When Si₂H₆* → 2 SiH₃* over Ni–Si-terminated NiSi(111) bearing 1.7 CH₂CHCH₂ per nm² (1.16 nm² cell) is calculated with harmonic transition-state theory on r²SCAN+rVV10//rev-vdW-DF2 (remark: the same calculation in rev-vdW-DF2 missed its lab check on clean surfaces' barriers; the saddle has no imaginary mode on a rigid slab; the surface itself rearranges; an earlier saddle may be higher), the log10(k_rev/s⁻¹) at 300 °C, per site at unit coverages is -2.9 and the log₁₀ of the reaction probability per gas-surface collision at 300 °C, without blocking by the layer is -0.9.
We ran HSE06-D3//r²SCAN+rVV10 on aniline adsorbed on α-cristobalite SiO2(101) with 4.9 Si-H per nm² (coverage 0.61 per nm², intact) (remark: not checked against measurements) and found that its adsorption energy, defined as E(adsorbate/surface) − E(surface) − E(free adsorbate) is -0.55 eV.
When F at the O position neighboring Y at the Ti position in anatase (titanium dioxide) (charge +1, spin 1/2, about C2v symmetry, nucleus: F with 2 Ti at 2.16 to 2.18 Å and 1 Y at 2.22 Å, part of the defect, 4.55 Å from the atom with the most spin) is calculated with HSE06 (remark: a lower, rearranged state exists; in a test radical the isotropic part was over 25% off the all-electron value), the principal value of A(¹⁹F) with the smallest magnitude is -3.53 MHz, the middle-magnitude ¹⁹F HFC tensor principal component is -3.67 MHz, the ¹⁹F hyperfine A-tensor eigenvalue with the largest absolute value is -3.91 MHz and the A_FC^core(¹⁹F) is 0.58 MHz.
We ran ωB97M-V//ωB97X-D3(BJ) (ωB97X-V for some structures) on the product complex of the gas-phase ligand exchange RuHF4 + SiH4 → RuH2F3 + SiH3F (quartet) (remark: not checked against measurements) and found that its enthalpy relative to the separated reactants at 298 K is -37.7 kJ/mol.
We ran r²SCAN + T-matrix on Ru at the In position in indium phosphide (charge +1) (remark: not checked against measurements; the defect's scattering is probably a little low; a charged defect's resonance can depend on the cell's size) and found that its lowest resonance frequency in phonon scattering from the phase shifts, including broad resonances is 2.4 THz.
We ran PBEsol on HSE06 geometries on Bi on Si's site next to S on Si's site in diamond cubic Si (Fd-3m) (charge 0, spin 1/2, about Cs symmetry) (remark: probably depends on the cell's size) and found that its total spin population on the Bi atoms is 0.01 electrons, its total spin population on the S atoms is 0.03 electrons and its total spin population on the Si atoms is 0.96 electrons.
When Mn on B's site in free-standing monolayer h-BN is calculated with r²SCAN+rVV10 (remark: such values missed their lab check), the ε(+/0) − E_v is 0.58 eV, the ε(+1/0) vs. vacuum is -5.47 eV, the ε(0/-) − E_v is 3.19 eV and the ε(0/-1) vs. vacuum is -2.86 eV.
We ran PBEsol (partly with r²SCAN force constants) + T-matrix and Boltzmann transport on Fe at the Si position in 3C-silicon carbide (charge +2, 2 unpaired electrons, no free-carrier scattering, 1e20 defects/cm³) (remark: the same calculation in r2SCAN missed its lab check on dopants that give free carriers; the defect's scattering is probably a little low; leaves out scattering by the defect's spin or reorientation; from a small supercell, whose images affect the defect strongly) and found that its average inverse relaxation time for phonon-defect scattering at 2 THz (force-constant change ΔK only) is 0.14 ns⁻¹, its average inverse relaxation time for phonon-defect scattering at 3 THz (force-constant change ΔK only) is 0.74 ns⁻¹, its average inverse relaxation time for phonon-defect scattering at 4 THz (force-constant change ΔK only) is 2.3 ns⁻¹, its average inverse relaxation time for phonon-defect scattering at 6 THz (force-constant change ΔK only) is 11 ns⁻¹, its average inverse relaxation time for phonon-defect scattering at 8 THz (force-constant change ΔK only) is 41 ns⁻¹ and its average inverse relaxation time for phonon-defect scattering at 12 THz (force-constant change ΔK only) is 70 ns⁻¹.